First-principles data

r2SCAN+rVV10 predicts that a (001)-oriented ferroelectric BaTiO3 film (P4mm) sandwiched between short-circuited TiN(001) electrodes (17 cation planes thick, ending in BaO, rock-salt TiN strained to fit the film, abrupt single-domain model, planes counted from the interface that the polarization points away from) (remark: not checked against measurements; the electrode is strained by up to 6.1%) has a N(E_F) in cation plane 13 of 0.0031 per eV per cation, a N(E_F) in cation plane 14 of 0.28 per eV per cation, a N(E_F) in cation plane 15 of 0.0042 per eV per cation, a N(E_F) in cation plane 16 of 0.44 per eV per cation and a N(E_F) in cation plane 17 of 0.020 per eV per cation. r2SCAN+rVV10 predicts that a shorted capacitor of tetragonal (P4mm) BaTiO3 (001) between V(001) electrodes (17 cation planes thick, ending in BaO, bcc V strained to fit the film, abrupt single-domain model, polarity named as it started, planes counted from the interface that the polarization points away from) (remark: not checked against measurements; the electrode is strained by up to 5.9%; the film lost most of its polarization as it relaxed) has a N(E_F) in cation plane 13 of 0.011 per eV per cation, a N(E_F) in cation plane 14 of 0.74 per eV per cation, a N(E_F) in cation plane 15 of 0.0081 per eV per cation, a N(E_F) in cation plane 16 of 0.58 per eV per cation and a N(E_F) in cation plane 17 of 0.033 per eV per cation. r2SCAN+rVV10 predicts that a short-circuited thin-film capacitor of (001)-oriented P4mm PbTiO3 contacted by the SrO planes of two SrRuO3(001) electrodes (13 cation planes thick, ending in TiO2, cubic perovskite SrRuO3 strained to fit the film, abrupt single-domain model, polarity named as it started, planes counted from the interface that the polarization points away from) (remark: not checked against measurements; the film lost most of its polarization as it relaxed) has a N(E_F) in cation plane 13 of 0.016 per eV per cation. r2SCAN+rVV10 gives a (001)-oriented ferroelectric BaTiO3 film (P4mm) sandwiched between short-circuited TiC(001) electrodes (16 cation planes thick, ending in TiO2 below and BaO above, rock-salt TiC strained to fit the film, abrupt single-domain model, polarized toward the top interface, planes counted from the interface that the polarization points away from) (remark: not checked against measurements; the electrode is strained by up to 8.2%) a N(E_F) in cation plane 13 of 0.00017 per eV per cation, a N(E_F) in cation plane 14 of 2.9e-05 per eV per cation, a N(E_F) in cation plane 15 of 0.0022 per eV per cation and a N(E_F) in cation plane 16 of 0.0039 per eV per cation. r2SCAN+rVV10 predicts that a short-circuited thin-film capacitor of (001)-oriented P4mm PbTiO3 contacted by the SrO planes of two SrNbO3(001) electrodes (17 cation planes thick, ending in TiO2, cubic perovskite SrNbO3 strained to fit the film, abrupt single-domain model, planes counted from the interface that the polarization points away from) (remark: not checked against measurements) has a N(E_F) in cation plane 13 of 1.1 per eV per cation, a N(E_F) in cation plane 14 of 0.013 per eV per cation, a N(E_F) in cation plane 15 of 1.6 per eV per cation, a N(E_F) in cation plane 16 of 0.012 per eV per cation and a N(E_F) in cation plane 17 of 1.1 per eV per cation. r2SCAN+rVV10 predicts that a shorted capacitor of tetragonal (P4mm) BaTiO3 (001) between Ir-ended IrAl(001) electrodes (16 cation planes thick, ending in TiO2 below and BaO above, CsCl-type IrAl strained to fit the film, abrupt single-domain model, polarized away from the top interface, planes counted from the interface that the polarization points away from) (remark: not checked against measurements; the electrode is strained by up to 6.2%) has a N(E_F) in cation plane 13 of 0.0038 per eV per cation, a N(E_F) in cation plane 14 of 0.34 per eV per cation, a N(E_F) in cation plane 15 of 0.0095 per eV per cation and a N(E_F) in cation plane 16 of 0.34 per eV per cation. r2SCAN+rVV10 gives a tetragonal P4mm PbTiO3(001) ferroelectric capacitor with Pt(001) electrodes under short-circuit boundary conditions (17 cation planes thick, ending in PbO, fcc Pt strained to fit the film, abrupt single-domain model, planes counted from the interface that the polarization points away from) (remark: not checked against measurements) a N(E_F) in cation plane 13 of 4.4e-05 per eV per cation, a N(E_F) in cation plane 14 of 0.00050 per eV per cation, a N(E_F) in cation plane 15 of 0.0015 per eV per cation, a N(E_F) in cation plane 16 of 0.0098 per eV per cation and a N(E_F) in cation plane 17 of 0.066 per eV per cation. r2SCAN+rVV10 predicts that a shorted ferroelectric capacitor with P4mm PbTiO3(001) meeting the terminal Ir plane of IrAl(001) at both interfaces (16 cation planes thick, ending in TiO2 below and PbO above, CsCl-type IrAl strained to fit the film, abrupt single-domain model, polarized away from the top interface, planes counted from the interface that the polarization points away from) (remark: not checked against measurements; the electrode is strained by up to 8.3%) has a N(E_F) in cation plane 13 of 0.0026 per eV per cation, a N(E_F) in cation plane 14 of 0.23 per eV per cation, a N(E_F) in cation plane 15 of 0.037 per eV per cation and a N(E_F) in cation plane 16 of 0.28 per eV per cation.